DFT results

Within DFT-LDA, MnCoPt2 [Pmmm] is found to have a net magnetization of 0.00 μB per atom.